Computed values

crystal; case; functional; product Ge-H bond length (new bond) [angstrom]
Ge(111) with a monolayer of H (one on each outermost Ge atom); etch step (*Ge)SiH3 → *GeH + SiH2(g) (SiH2 leaving), supercell cross-section 1.25 nm²; r²SCAN+rVV10; 1.54